Q: What does LDA give for the (010) surface of PtPdTe4 in C2/m (8.1 Å film) (remark: doubtful)?
A: The density of states within about 0.2 eV of the Fermi level is 0.539 states/eV per atom.

Task: estimate the SevenNet-0 (machine-learned potential) result for In1 Li2 O4 Sc1 in I-4m2 (remark: without LO-TO splitting).
Answer: highest zone-center phonon frequency 532 cm⁻¹

Q: What does PBE give for the (110) surface of Co1 Mn1 Sc1 V1 in P4mm (4.1-Å-thick slab) (remark: doubtful)?
A: The work function is 3.6 eV.

Q: What does PBE+D3(BJ) give for Hf1 Nb1 S4 in P2/m?
A: The lattice constant a is 5.732 Å, the lattice constant b is 3.445 Å and the lattice constant c is 6.004 Å.

Task: estimate the LDA result for Na3 Pb2 in C2/m.
Answer: formation energy -0.2 eV per atom

Q: What does PBEsol give for Cl substituting for S (site 1 of 6) in CdZn5S6 in P3m1 (1 in 18)?
A: The lattice constant a is 3.854 Å, the lattice constant c is 19.13 Å, the mean distance from the doped site to its 4 nearest neighbours is 2.596 Å and the change in volume per atom is 2.033 %.

Q: What does HSE06 give for the (100) surface of GaAl2PAs2 in Imm2 (8.0 Å film)?
A: The calculated smallest direct gap is 2.251 eV.

Q: What does PBE+D3(BJ) give for a two-dimensional crystal of S6 Sn1 Ta1 V1 in P312 (1 monolayer)?
A: The formation energy is -0.7 eV per atom.

Q: What does vdW-DF-C09 give for the (100) surface of Ge1 Ni1 Pt1 in Pmmn (7.0-Å-thick slab)?
A: The work function is 4.8 eV.

Task: estimate the PBEsol result for In1 N6 Sc5 in C2/m.
Answer: hole mass (harmonic mean over directions) 0.390 m_e

Q: What does PBE+D3(BJ) give for Ge2 Si1 Sn1 in Pmn21 (remark: doubtful: the gap is so narrow that the bands may be crossed or inverted)?
A: The calculated smallest direct gap is 0.160 eV.

Q: What does WC give for a germanium-for-gallium substitution (Ge_Ga) in a sheet of Ga1 In1 S2 (25% Ge doping) (remark: doubtful)?
A: The work function is 5.0 eV.

Q: What does PBEsol give for a neutral vacant tungsten site (Va_W) (4-fold site) in Cd1 O8 W2 Zn1 in P2 (simulation box of 24 atoms)?
A: The mean outward shift of the defect site's first shell of neighbours is -0.192 Å and the largest shift of a host atom is 1.209 Å.

Q: What does PW91 give for the (010) surface of Ni1 Si1 in Pmmn (8.2-Å-thick slab)?
A: The density of states at the Fermi level is 0.269 states/eV per atom.

Q: What does LDA give for Al1 In1 N5 Sc3 in Imm2?
A: The calculated band gap is 1.0 eV.

Task: estimate the PBE result for a cadmium-for-gallium substitution (Cd_Ga) in cubic GaAs (1 out of 16).
Answer: lattice constant a 5.788 Å, mean distance from the doped site to its 4 nearest neighbours 2.609 Å and change in volume per atom 1.070 %